Relaxed structures from a DFT study of P on Si's site next to a vacancy of Si in SiC (F-43m); 3C polytype

They can include metastable forms, forms that only their symmetry keeps from distorting, and reference structures, such as a clean host or a free molecule. Many lattices were held, and may come from another functional. Learned potentials proposed many of the starting structures, and made any amorphous part.

A supercell with the defect (45 C, 1 P and 43 Si atoms, charge -1, net moment 2 μB), relaxed in HSE06:
89
Lattice="6.535 6.535 -4.3567 -6.535 4.3567 -6.535 -6.535 4.3567 6.535" pbc="T T T"
C -1.084 9.805 -9.811
Si -2.181 10.887 -8.726
C -1.086 7.621 -7.622
C 1.087 9.798 -7.628
C -3.158 9.903 -7.539
Si -4.363 10.871 -6.567
Si 0.001 6.535 -6.529
Si -4.395 6.572 -6.541
Si -2.185 8.707 -6.545
Si 2.175 8.712 -6.542
Si -0.006 10.889 -6.541
C -1.098 5.439 -5.455
C 1.098 7.634 -5.456
C -5.489 9.756 -5.482
C -5.436 5.434 -5.429
C -3.266 7.621 -5.443
C -1.082 9.796 -5.435
C -3.285 11.974 -5.44
C -5.447 14.163 -5.449
Si -4.358 4.352 -4.351
Si -6.52 6.538 -4.36
Si -2.172 6.531 -4.358
Si 2.185 6.524 -4.352
Si -4.354 8.697 -4.364
Si -6.557 10.885 -4.361
Si -2.18 10.887 -4.362
Si -4.363 13.072 -4.358
Si 0.023 4.362 -4.345
Si 0.007 8.703 -4.349
C 1.03 5.53 -3.364
C -1.086 3.269 -3.269
C -3.257 5.442 -3.256
C -7.617 5.465 -3.278
C -5.439 7.624 -3.264
C -1.092 7.614 -3.251
C 3.28 7.638 -3.273
C -7.625 9.799 -3.256
C -3.278 9.801 -3.276
C 1.091 9.805 -3.261
C -5.452 11.969 -3.278
Si -2.167 4.34 -2.179
Si -8.723 6.53 -2.182
Si -4.352 6.529 -2.175
Si 0.044 6.503 -2.182
Si -6.538 8.711 -2.175
Si -2.177 8.709 -2.181
Si 2.184 8.712 -2.181
Si -8.737 10.916 -2.173
Si -4.361 10.889 -2.181
Si -6.545 13.067 -2.183
Si 0.011 2.219 -2.139
C -1.102 1.078 -1.098
C -3.268 3.266 -1.095
C -5.45 5.443 -1.092
C -7.637 7.624 -1.091
C -3.257 7.611 -1.088
C 1.093 7.626 -1.094
C -9.826 9.823 -1.088
C -5.444 9.796 -1.088
C -1.09 9.804 -1.096
C -3.269 11.981 -1.098
C 0.96 3.233 -0.952
C -1.049 5.398 -1.047
Si 0 0.007 0.001
Si -2.173 2.178 -0.012
P 0.021 4.305 -0.019
Si -4.36 4.353 -0.002
Si -6.54 6.537 -0.001
Si -2.172 6.527 0.018
Si -8.73 8.727 -0.005
Si -4.354 8.707 0.007
Si 0.007 8.715 -0.011
Si -2.182 10.888 -0.002
C -1.083 3.318 1.084
C -7.627 5.445 1.087
C -3.28 5.442 1.086
C -9.806 7.624 1.089
C -5.453 7.62 1.08
C -1.076 7.63 1.074
C -3.266 9.802 1.077
Si -6.533 4.37 2.187
Si -2.194 4.375 2.192
Si -8.709 6.539 2.179
Si -4.364 6.56 2.194
Si -2.187 8.721 2.181
C -3.172 7.55 3.165
C -3.275 3.271 3.271
C -5.453 5.467 3.282
Si -4.364 4.373 4.359

A supercell with the defect (45 C, 1 P and 43 Si atoms, charge -1, net moment 2 μB), relaxed in PBEsol:
89
Lattice="6.535 6.535 -4.3567 -6.535 4.3567 -6.535 -6.535 4.3567 6.535" pbc="T T T"
C -1.082 9.806 -9.811
Si -2.185 10.882 -8.725
C -1.084 7.62 -7.621
C 1.087 9.797 -7.628
C -3.17 9.889 -7.552
Si -4.362 10.864 -6.571
Si 0.002 6.534 -6.529
Si -4.391 6.574 -6.542
Si -2.189 8.707 -6.55
Si 2.176 8.713 -6.541
Si -0.007 10.888 -6.541
C -1.096 5.438 -5.454
C 1.099 7.633 -5.454
C -5.49 9.757 -5.48
C -5.434 5.436 -5.432
C -3.264 7.62 -5.442
C -1.082 9.795 -5.436
C -3.285 11.971 -5.442
C -5.447 14.164 -5.449
Si -4.357 4.352 -4.351
Si -6.521 6.539 -4.362
Si -2.171 6.53 -4.358
Si 2.188 6.524 -4.351
Si -4.354 8.698 -4.364
Si -6.557 10.885 -4.36
Si -2.18 10.886 -4.363
Si -4.364 13.071 -4.359
Si 0.024 4.359 -4.344
Si 0.007 8.702 -4.349
C 1.035 5.525 -3.36
C -1.086 3.268 -3.27
C -3.256 5.442 -3.257
C -7.618 5.463 -3.279
C -5.439 7.624 -3.264
C -1.091 7.612 -3.25
C 3.281 7.639 -3.273
C -7.626 9.8 -3.254
C -3.278 9.801 -3.276
C 1.09 9.805 -3.261
C -5.451 11.969 -3.278
Si -2.167 4.341 -2.178
Si -8.724 6.528 -2.182
Si -4.352 6.528 -2.175
Si 0.044 6.502 -2.179
Si -6.539 8.711 -2.174
Si -2.177 8.709 -2.18
Si 2.184 8.711 -2.181
Si -8.74 10.921 -2.174
Si -4.36 10.889 -2.18
Si -6.544 13.067 -2.183
Si 0.014 2.221 -2.143
C -1.098 1.081 -1.099
C -3.267 3.267 -1.094
C -5.451 5.442 -1.093
C -7.638 7.623 -1.091
C -3.257 7.611 -1.087
C 1.093 7.626 -1.093
C -9.825 9.823 -1.087
C -5.443 9.796 -1.088
C -1.09 9.805 -1.096
C -3.269 11.981 -1.097
C 0.973 3.246 -0.962
C -1.049 5.399 -1.045
Si 0.001 0.008 0.001
Si -2.171 2.179 -0.011
P 0.023 4.31 -0.019
Si -4.36 4.353 -0.002
Si -6.541 6.536 -0.002
Si -2.172 6.528 0.019
Si -8.73 8.726 -0.005
Si -4.354 8.707 0.007
Si 0.007 8.715 -0.01
Si -2.18 10.889 -0.001
C -1.081 3.32 1.084
C -7.628 5.444 1.086
C -3.281 5.443 1.088
C -9.806 7.623 1.089
C -5.453 7.619 1.079
C -1.076 7.631 1.075
C -3.264 9.802 1.077
Si -6.532 4.37 2.187
Si -2.195 4.376 2.193
Si -8.709 6.538 2.178
Si -4.363 6.564 2.198
Si -2.189 8.721 2.184
C -3.181 7.561 3.175
C -3.275 3.27 3.272
C -5.452 5.467 3.282
Si -4.363 4.373 4.359

A supercell with the defect (45 C, 1 P and 43 Si atoms, charge -1, net moment 2 μB), relaxed in RPBE:
89
Lattice="6.535 6.535 -4.3567 -6.535 4.3567 -6.535 -6.535 4.3567 6.535" pbc="T T T"
C -1.083 9.806 -9.811
Si -2.186 10.881 -8.725
C -1.085 7.62 -7.621
C 1.087 9.797 -7.628
C -3.175 9.884 -7.556
Si -2.19 8.707 -6.551
Si -4.362 10.864 -6.571
Si 0.002 6.534 -6.529
Si -4.391 6.575 -6.544
Si 2.176 8.712 -6.541
Si -0.007 10.888 -6.541
C -1.095 5.438 -5.453
C 1.099 7.632 -5.454
C -5.487 9.759 -5.479
C -5.435 5.436 -5.433
C -3.264 7.62 -5.443
C -1.083 9.794 -5.437
C -3.285 11.971 -5.442
C -5.447 14.163 -5.449
Si -4.358 4.352 -4.352
Si -6.522 6.537 -4.361
Si -2.171 6.53 -4.358
Si -4.354 8.698 -4.363
Si -6.557 10.886 -4.36
Si -2.18 10.886 -4.363
Si -4.363 13.071 -4.359
Si 0.025 4.36 -4.343
Si 2.187 6.522 -4.349
Si 0.006 8.702 -4.349
C 1.041 5.519 -3.354
C -1.085 3.268 -3.269
C -3.257 5.442 -3.257
C -7.619 5.462 -3.279
C -5.44 7.624 -3.264
C -1.09 7.612 -3.251
C 3.28 7.638 -3.273
C -7.627 9.801 -3.255
C -3.277 9.8 -3.275
C 1.09 9.805 -3.261
C -5.451 11.969 -3.278
Si -2.167 4.341 -2.179
Si -8.723 6.528 -2.182
Si -4.353 6.529 -2.175
Si 0.045 6.501 -2.18
Si -6.539 8.711 -2.175
Si -2.177 8.709 -2.18
Si 2.184 8.711 -2.181
Si -8.741 10.922 -2.174
Si -4.36 10.888 -2.18
Si -6.544 13.067 -2.183
Si 0.015 2.221 -2.142
C -1.098 1.081 -1.099
C -3.267 3.267 -1.094
C -5.451 5.443 -1.093
C -7.638 7.623 -1.091
C -3.257 7.612 -1.087
C 1.093 7.625 -1.093
C -9.824 9.823 -1.087
C -5.443 9.796 -1.088
C -1.09 9.805 -1.096
C -3.269 11.981 -1.097
C 0.982 3.251 -0.973
C -1.051 5.401 -1.048
Si 0.001 0.007 0.001
Si -2.172 2.178 -0.011
P 0.025 4.308 -0.022
Si -4.36 4.354 -0.001
Si -6.54 6.537 -0.001
Si -2.173 6.528 0.019
Si -8.73 8.726 -0.005
Si -4.354 8.707 0.007
Si 0.007 8.715 -0.009
Si -2.18 10.889 -0.001
C -1.083 3.317 1.084
C -7.628 5.444 1.086
C -3.281 5.444 1.088
C -9.806 7.623 1.088
C -5.452 7.619 1.08
C -1.077 7.631 1.076
C -3.264 9.803 1.077
Si -6.532 4.37 2.187
Si -2.194 4.375 2.193
Si -8.709 6.538 2.178
Si -4.362 6.564 2.199
Si -2.19 8.721 2.186
C -3.186 7.566 3.181
C -3.275 3.27 3.272
C -5.452 5.467 3.282
Si -4.363 4.373 4.359

A supercell with the defect (45 C, 1 P and 43 Si atoms, charge -1, net moment 2 μB), relaxed in r2SCAN:
89
Lattice="6.535 6.535 -4.3567 -6.535 4.3567 -6.535 -6.535 4.3567 6.535" pbc="T T T"
C -1.08 9.804 -9.811
Si -2.177 10.881 -8.725
C -1.083 7.619 -7.623
C 1.089 9.797 -7.627
C -3.153 9.9 -7.538
Si -4.361 10.866 -6.567
Si 0 6.533 -6.534
Si -4.391 6.575 -6.547
Si -2.182 8.706 -6.548
Si 2.177 8.71 -6.542
Si -0.004 10.888 -6.54
C -1.099 5.44 -5.457
C 1.098 7.63 -5.454
C -5.486 9.755 -5.48
C -5.435 5.436 -5.433
C -3.264 7.621 -5.445
C -1.079 9.795 -5.435
C -3.283 11.973 -5.441
C -5.446 14.162 -5.45
Si -4.357 4.352 -4.353
Si -6.519 6.536 -4.359
Si -2.174 6.53 -4.36
Si 2.194 6.525 -4.356
Si -4.353 8.695 -4.364
Si -6.557 10.884 -4.36
Si -2.179 10.886 -4.363
Si -4.363 13.07 -4.359
Si 0.008 8.704 -4.349
C 1.004 5.544 -3.38
C -1.088 3.265 -3.27
C -3.256 5.441 -3.257
C -7.616 5.463 -3.278
C -5.436 7.622 -3.264
C -1.093 7.615 -3.253
C 3.281 7.633 -3.271
C -7.622 9.796 -3.255
C -3.276 9.8 -3.276
C 1.093 9.804 -3.26
C -5.45 11.968 -3.278
Si -2.169 4.338 -2.179
Si -8.721 6.529 -2.182
Si -4.35 6.528 -2.174
Si 0.033 6.51 -2.173
Si -6.537 8.71 -2.176
Si -2.177 8.71 -2.179
Si 2.186 8.711 -2.18
Si -8.742 10.926 -2.184
Si -4.36 10.887 -2.181
Si -6.544 13.066 -2.184
Si 0.012 2.218 -2.142
C -1.1 1.077 -1.098
C -3.267 3.264 -1.094
C -5.448 5.442 -1.092
C -7.635 7.623 -1.09
C -3.256 7.611 -1.086
C 1.095 7.622 -1.094
C -9.824 9.824 -1.091
C -5.442 9.795 -1.088
C -1.087 9.803 -1.096
C -3.268 11.977 -1.097
C 0.96 3.24 -0.959
C -1.052 5.399 -1.047
Si 0 0.004 0
Si -2.172 2.175 -0.011
P 0.022 4.305 -0.02
Si -4.357 4.354 0.001
Si -6.538 6.536 0
Si -2.173 6.527 0.023
Si -8.732 8.727 -0.009
Si -4.354 8.706 0.008
Si 0.008 8.712 -0.008
Si -2.179 10.885 0
C -1.084 3.314 1.086
C -7.626 5.443 1.086
C -3.279 5.44 1.087
C -9.805 7.623 1.088
C -5.451 7.618 1.082
C -1.073 7.629 1.073
C -3.262 9.799 1.079
Si -6.53 4.37 2.188
Si -2.192 4.375 2.193
Si -8.71 6.535 2.177
Si -4.351 6.569 2.206
Si -6.522 8.708 2.181
Si -2.191 8.709 2.191
C -3.179 7.563 3.178
C -3.273 3.27 3.272
C -5.45 5.467 3.282
Si -4.363 4.374 4.359
